r²SCAN gives Ca6Mg2O [Fm-3m] a maximum phonon energy of 32 meV.